Within r2SCAN, RbFe2S3 in Cmcm, orthorhombic is found to have a maximum on-site magnetic moment of 3.09 μ_B, a magnetic polarization J of 0.00 T and an energy change from FM to the most stable non-FM ordering of -531 meV per magnetic atom.
YbHf2Ta3Ge3 in I4/mmm was studied in r2SCAN (remark: the magnetic order is undecided), where its net magnetization equals 0.03 μ_B/atom.
Within r2SCAN+rVV10, YMoSbO6 in P-421m, tetragonal is found to have a volume per atom of 14.2 A^3/atom.
Within r2SCAN+rVV10, KOH·2H2O in P4mm is found to have a volume per atom of 8.7 A^3/atom.
Within r2SCAN, Li9Sm3Tl4 in C2, monoclinic is found to have a volume per atom of 21.5 A^3/atom.
Measurements on Fe2B (I4/mcm) find a density of 7.43 g/cm³. Within PBE, tetragonal diiron boride in I4/mcm, tetragonal is found to have a volumetric mass density of 7.55 g/cm³, an energy relative to competing phases of -42 meV per atom, an atomisation energy per atom of 5.67 eV per atom and a DOS(EF) of 0.75 per eV per atom.
Within PBE, Sm2ReOs3 in P63/mmc, hexagonal (remark: 4f levels left out) is found to have a calculated E_gap of 0.00 eV.
Within r2SCAN, GdNb3Te6 in Cm, monoclinic is found to have a volumetric mass density of 6.87 g/cm³, an energy relative to competing phases of 66 meV per atom and an atomisation energy per atom of 4.46 eV per atom.
Within r2SCAN, Li2CuPO4 in Pmn21, orthorhombic is found to have a volume per atom of 10.1 A^3/atom.
Cu2TiAl in Fm-3m was studied in r2SCAN, where its volumetric mass density equals 6.28 g/cm³, its energy relative to competing phases equals -19 meV per atom, its atomisation energy per atom equals 4.35 eV per atom and its DOS(EF) equals 0.41 per eV per atom.
Within r2SCAN+rVV10, Ag2NiF4 in I4/mmm, tetragonal is found to have a formation energy per atom of -1.61 eV per atom.
MnNi2CuH in P4/mmm, tetragonal was studied in r2SCAN, where its formation energy per atom equals -0.08 eV per atom.
Measurements on LaSCl (orthorhombic, α-CeSI type, Pbca) find a density of 4.16 g/cm³ (X-ray density, X-ray powder diffraction). Within PBE, LaSCl in Pnma is found to have a volumetric mass density of 4.52 g/cm³, an energy relative to competing phases of 56 meV per atom and an atomisation energy per atom of 5.20 eV per atom.
rubidium tetrafluoroaluminate in P-62m, hexagonal was studied in r2SCAN+rVV10, where its volumetric mass density equals 3.67 g/cm³, its energy relative to competing phases equals 14 meV per atom and its atomisation energy per atom equals 5.04 eV per atom.
KBa2CuO4 in I4/mmm was studied in r2SCAN, where its formation energy per atom equals -1.99 eV per atom.
Within r2SCAN, rubidium hexafluoroantimonate in Fm-3m, cubic is found to have a volumetric mass density of 2.58 g/cm³ and an atomisation energy per atom of 3.83 eV per atom.
Within r2SCAN, BaRhSnF in P4/nmm, tetragonal is found to have a formation energy per atom of -1.96 eV per atom.
Within PBEsol, europium(II) sulfate in I41/a, tetragonal is found to have a f-electron excitation energy to the unoccupied bands in the Hubbard-I approximation of 3.5 eV.
KSnN in P63mc, hexagonal was studied in r2SCANh, where its calculated E_gap equals 2.10 eV.
Within HSE06, Tl2PbSb2O5 in Imm2, orthorhombic is found to have a calculated lowest direct bandgap of 2.41 eV.
Li3Ni2RuO6 in C2/m was studied in r2SCAN+U, where its volumetric mass density equals 5.25 g/cm³.
Within HSE06, cesium thorate in Cmc21, orthorhombic is found to have a calculated E_gap of 4.07 eV.
CrVMoO6 in Cmmm, orthorhombic was studied in r2SCAN+U, where its calculated E_gap equals 0.44 eV.
Li7VO4F4 in F-43m, cubic was studied in r2SCAN, where its volumetric mass density equals 2.43 g/cm³ and its atomisation energy per atom equals 4.74 eV per atom.